formula  symmetry  system  method  remark  result
tetragonal Co3 Fe1 Sc4  No. 123  -  DFT (PBEsol)  -  density 5.909 g/cm³; mean distance to the nearest neighbour 2.648 Å; lattice constant a 3.071 Å; lattice constant c 12.29 Å; mean distance from the Fe site to its 8 nearest neighbours 2.649 Å
Ta2N  P-31m  -1.2% uniaxial strain along [1-100]  hybrid DFT (HSE06)  -  volume 13.1 Å³/atom
Fe2Pt  C2/m  at 9 GPa  DFT (PBEsol)  -  net magnetic moment 1.85 μB/atom
rhombohedral Cl6 Fe1 In2 Pb1  No. 148  -2.4% [11-20] uniaxial strain  DFT (PBEsol)  -  spin polarisation near the Fermi level -100 %; largest spin moment on one atom 3.411 μB; energy relative to the unstrained cell 0.693 meV/atom; uniaxial stress, positive in tension -0.342 GPa
tetragonal Si1 Y2 Zn1  No. 123  -  DFT (r2SCAN)  -  lowest optical phonon at the zone centre (negative if imaginary) 70.97 cm⁻¹
monoclinic Mo1 Pt2 S6  No. 12  -  r2SCAN+rVV10  -  net magnetic moment 0.22 μB/atom
orthorhombic N1 Sn4  No. 64  -  DFT-LDA  doubtful: it includes the strain energy of another functional's geometry  formation energy 0.13 eV/atom
tetragonal Ga2 Mg1 N4 Si1  No. 121  -  mBJ  -  mean electron effective mass 0.31 m_e
cubic As4 Hf4 Ir1 Rh3  No. 215  -  PET-OMAD-S+D3(BJ) (machine-learned potential)  -  longitudinal speed of sound in a polycrystal 4.758 km/s; transverse speed of sound in a polycrystal 2.277 km/s; elastic Debye temperature 292.1 K
orthorhombic Ga2 Sb2 Se3 Te3  No. 44  -  PET-MAD-S 1.6 (machine-learned potential)  doubtful: it relaxed to a cell whose proportions differ from the given one's by over 8%  lowest optical phonon at the zone centre (negative if imaginary) -87.16 cm⁻¹
orthorhombic Co2 Ni1 Pt1  No. 38  -3% (100) biaxial strain  SevenNet-l3i5 (machine-learned potential)  -  energy relative to the unstrained cell 31.34 meV/atom; mean in-plane stress, positive in tension -14.95 GPa
orthorhombic In1 Mn1 Si1  No. 62  -  DFT-LDA  doubtful: the gap is so narrow that the bands may be crossed or inverted  calculated band gap 0.11 eV
Ti7Cr  I4/mmm  -  r2SCAN+rVV10  -  volume 16.2 Å³/atom
triclinic C4H20B4Cl2N2O6  No. 2  -  HSE06+D3  -  calculated band gap 5.42 eV
trigonal O8 Si1 Sr1 V2  No. 164  -  PET-MAD-S 1.6+D3(BJ) (machine-learned potential)  -  lowest optical phonon at the zone centre (negative if imaginary) -76.52 cm⁻¹
tetragonal Al1 Ni2 Ta2  No. 127  -  DFT-LDA  -  density of states within about 0.2 eV of the Fermi level 0.607 states/eV per atom